{"compound": "O vacancy with added H near the interface of SiO2 on the polar faces of GaN", "system": "0.7 Å inside the a-SiO2 layer, measured from interface 1 with the Ga-face (0001) of GaN", "method": "DFT-HSE06", "remark": "one site in one model; the passivant doesn't stay bonded at the defect; not checked against measurements", "binding energy (positive if bound) relative to a free H atom (Fermi level at the VBM of GaN) [eV]": 3.79}
{"compound": "Ge dangling bond (backed by three O) with added H near the interface of nitrided GeO2 on Ge(001)", "system": "depth in a-GeO2 = 5.1 Å, relative to interface 1", "method": "DFT-r2SCAN", "remark": "one site in one model; a lower structure may be missing; not checked against measurements", "binding energy (positive if bound) relative to a free H atom (charge 0 before and after) [eV]": 3.58, "binding energy (positive if bound) relative to a free H atom (Fermi level at the CBM of Ge) [eV]": 3.47}
{"compound": "N on Si's site with added H near the interface of HfO2/SiO2 on Si0.75Ge0.25(001) strained to Si", "system": "2.7 Å from interface 1 into the Si0.75Ge0.25, whose upper (001) face abuts SiO2", "method": "DFT-r2SCAN", "remark": "one site in one model; not checked against measurements", "binding energy (positive if bound) relative to a free H atom (charge 0 before and after) [eV]": 3.11, "binding energy (positive if bound) relative to a free H atom (Fermi level at the VBM of Si0.75Ge0.25) [eV]": 3.11, "binding energy (positive if bound) relative to a free H atom (Fermi level at mid-gap of Si0.75Ge0.25) [eV]": 3.11, "binding energy (positive if bound) relative to a free H atom (Fermi level at the CBM of Si0.75Ge0.25) [eV]": 2.88}
{"compound": "Ga vacancy with added H near the interface of amorphous SiO2 on amorphous InGaZnO4 (model 2)", "system": "depth in a-InGaZnO4 = 2.4 Å, relative to interface 1", "method": "HISS", "remark": "one site in one model; includes a wider rearrangement of the stack; not checked against measurements", "binding energy (positive if bound) relative to a free H atom (charge -2 before and after) [eV]": 4.97, "binding energy (positive if bound) relative to a free H atom (Fermi level at the VBM of amorphous InGaZnO4) [eV]": 6.13, "binding energy (positive if bound) relative to a free H atom (Fermi level at mid-gap of amorphous InGaZnO4) [eV]": 4.36}
{"compound": "H-decorated O vacancy near the interface of amorphous Al2O3 on amorphous InGaZnO4", "system": "depth in a-InGaZnO4 = 6.6 Å, relative to interface 2", "method": "HISS", "remark": "one site in one model; a lower structure may be missing; the passivant doesn't stay bonded at the defect; includes a wider rearrangement of the stack; not checked against measurements", "binding energy (positive if bound) relative to a free H atom (charge +2 before and after) [eV]": 2.07, "binding energy (positive if bound) relative to a free H atom (Fermi level at the VBM of amorphous InGaZnO4) [eV]": 6.26, "binding energy (positive if bound) relative to a free H atom (Fermi level at mid-gap of amorphous InGaZnO4) [eV]": 4.49}
{"compound": "a Si dangling bond (backed by two O and one Si) with added H near the interface of SiO2 on Si(001) (model 2)", "system": "0.9 Å into the amorphous SiO2 from interface 1", "method": "DFT-HSE06", "remark": "one site in one model; the defect moves or rebonds away from this site; a lower structure may be missing; this method missed its lab check", "binding energy (positive if bound) relative to a free H atom (Fermi level at the VBM of Si) [eV]": 1.98, "binding energy (positive if bound) relative to a free H atom (Fermi level at mid-gap of Si) [eV]": 2.54, "binding energy (positive if bound) relative to a free H atom (Fermi level at the CBM of Si) [eV]": 3.11}
{"compound": "Ge on Zn's site with added H near the interface of amorphous HfO2 on amorphous InGaZn4O7", "system": "2.3 Å into the amorphous InGaZn4O7 from interface 1", "method": "DFT-r2SCAN", "remark": "one site in one model; not checked against measurements", "binding energy (positive if bound) relative to a free H atom (Fermi level at the VBM of amorphous InGaZn4O7) [eV]": 4.63, "binding energy (positive if bound) relative to a free H atom (Fermi level at mid-gap of amorphous InGaZn4O7) [eV]": 3.97, "binding energy (positive if bound) relative to a free H atom (Fermi level at the CBM of amorphous InGaZn4O7) [eV]": 3.31}
{"compound": "W_Ga with added H near the a-Al2O3/a-InGa3Zn2O8 interface", "system": "depth in a-InGa3Zn2O8 = 6.3 Å, relative to interface 1", "method": "DFT-r2SCAN", "remark": "one site in one model; includes a wider rearrangement of the stack; an unsure charge correction; not checked against measurements", "binding energy (positive if bound) relative to a free H atom (charge +3 before and after) [eV]": 3.89, "binding energy (positive if bound) relative to a free H atom (Fermi level at the VBM of amorphous InGa3Zn2O8) [eV]": 5.60, "binding energy (positive if bound) relative to a free H atom (Fermi level at mid-gap of amorphous InGa3Zn2O8) [eV]": 4.75, "binding energy (positive if bound) relative to a free H atom (Fermi level at the CBM of amorphous InGa3Zn2O8) [eV]": 3.59}
{"compound": "O vacancy with added H near the interface of La-doped HfO2/SiO2 on Si(001)", "system": "0.2 Å into the amorphous HfO2 from interface 2, the first interface of SiO2 with HfO2", "method": "HISS", "remark": "one site in one model; includes a wider rearrangement of the stack; a lower structure may be missing; not checked against measurements", "binding energy (positive if bound) relative to a free H atom (Fermi level at the CBM of Si) [eV]": 2.27}
{"compound": "As dangling bond (backed by one Al, one Ga and one In) with added H near the interface of Al2O3 on As-terminated In0.5Ga0.5As(001)", "system": "bottom As-terminated (001) In0.5Ga0.5As/Al2O3 interface #2, site 0.8 Å into In0.5Ga0.5As", "method": "HISS", "remark": "one site in one model; a lower structure may be missing; not checked against measurements", "binding energy (positive if bound) relative to a free H atom (Fermi level at the CBM of In0.5Ga0.5As) [eV]": 2.31}
{"compound": "Hf on In's site with added H near the interface of amorphous HfO2 on amorphous In2O3", "system": "3.0 Å into the amorphous In2O3 from interface 1", "method": "DFT-r2SCAN", "remark": "one site in one model; includes a wider rearrangement of the stack; not checked against measurements", "binding energy (positive if bound) relative to a free H atom (charge +3 before and after) [eV]": 3.91, "binding energy (positive if bound) relative to a free H atom (Fermi level at the VBM of amorphous In2O3) [eV]": 4.78}
{"compound": "a C dangling bond (backed by three Si) with added H near the interface of SiO2 on the polar faces of 4H-SiC", "system": "0.9 Å into the 4H-SiC from interface 2, the C face, (000-1), of 4H-SiC against SiO2", "method": "DFT-r2SCAN", "remark": "one site in one model; a lower structure may be missing; the same calculation in HSE06 missed its lab check", "binding energy (positive if bound) relative to a free H atom (charge 0 before and after) [eV]": 4.38, "binding energy (positive if bound) relative to a free H atom (Fermi level at the VBM of 4H-SiC) [eV]": 4.38, "binding energy (positive if bound) relative to a free H atom (Fermi level at mid-gap of 4H-SiC) [eV]": 4.38, "binding energy (positive if bound) relative to a free H atom (Fermi level at the CBM of 4H-SiC) [eV]": 3.25}
{"compound": "Ga dangling bond (backed by two As and one O) with added H near the interface of Al2O3 on Ga-terminated GaAs(001)", "system": "interface 1 (cation-terminated upper (001) face of GaAs under Al2O3), 0.7 Å into GaAs", "method": "HISS", "remark": "one site in one model; a lower structure may be missing; not checked against measurements", "binding energy (positive if bound) relative to a free H atom (charge 0 before and after) [eV]": 3.23, "binding energy (positive if bound) relative to a free H atom (Fermi level at the VBM of GaAs) [eV]": 1.83, "binding energy (positive if bound) relative to a free H atom (Fermi level at mid-gap of GaAs) [eV]": 2.64, "binding energy (positive if bound) relative to a free H atom (Fermi level at the CBM of GaAs) [eV]": 2.87}
{"compound": "H-decorated O vacancy near the interface of amorphous HfO2 on amorphous InGa3Zn2O8", "system": "depth in a-HfO2 = 0.1 Å, relative to interface 2", "method": "DFT-r2SCAN", "remark": "one site in one model; not checked against measurements", "binding energy (positive if bound) relative to a free H atom (charge +1 before and after) [eV]": 2.82}
{"compound": "interface between Si4O5N2 and Si(001)", "system": "Si dangling bond (backed by three Si, a model of the Pb1 centre) with added H near the interface, 1.1 Å on the silicon side of interface no. 2", "method": "DFT-r2SCAN", "remark": "one site in one model; a lower structure may be missing; the same calculation in HSE06 missed its lab check", "binding energy (positive if bound) relative to a free H atom (charge 0 before and after) [eV]": 3.35, "binding energy (positive if bound) relative to a free H atom (Fermi level at the VBM of Si) [eV]": 3.35, "binding energy (positive if bound) relative to a free H atom (Fermi level at mid-gap of Si) [eV]": 3.35, "binding energy (positive if bound) relative to a free H atom (Fermi level at the CBM of Si) [eV]": 3.35}
{"compound": "Hf_In with added H near the a-Al2O3/a-In3GaZn2O8 interface", "system": "depth in a-In3GaZn2O8 = 2.4 Å, relative to interface 1", "method": "DFT-HSE06", "remark": "one site in one model; not checked against measurements", "binding energy (positive if bound) relative to a free H atom (Fermi level at the VBM of amorphous In3GaZn2O8) [eV]": 5.28, "binding energy (positive if bound) relative to a free H atom (Fermi level at mid-gap of amorphous In3GaZn2O8) [eV]": 4.14, "binding energy (positive if bound) relative to a free H atom (Fermi level at the CBM of amorphous In3GaZn2O8) [eV]": 3.01}